Simulation summary

Task: estimate the ωB97X-D3(BJ) result for gaseous MoF5(NiPr2)⁺ (doublet, cation of: (diisopropylamido)pentafluoromolybdenum) (remark: the ion is at best metastable).
Answer: highest Hirshfeld spin population on one F atom 0.02 and Hirshfeld spin population on the diisopropylamido ligand 0.92